Simulation summary

orthorhombic MgIn2SnP4 [Pmn21]
functional: HSE06
theoretical band gap: 1.9 eV

orthorhombic BaIn2Te4 [Cccm]
functional: r2SCAN+rVV10
theoretical band gap: 1.2 eV

monoclinic NaGeClF2 [P21/m]
functional: an optimally tuned hybrid with spin-orbit coupling
theoretical band gap: 5.7 eV

orthorhombic SmTeBr [Pnma]
functional: r2SCAN
remark: 4f levels left out
theoretical band gap: 1.0 eV

BaSi2As2 [P42mc]
functional: r2SCAN
theoretical band gap: 0.6 eV

trigonal Ba3ZnNb2O9 [P-3m1]
functional: r2SCAN
theoretical band gap: 3.4 eV

Cu2SO4 [Fddd]
functional: HSE06
theoretical band gap: 3.0 eV

trigonal K3PtH6 [P-3m1]
functional: r2SCAN
theoretical band gap: 0.0 eV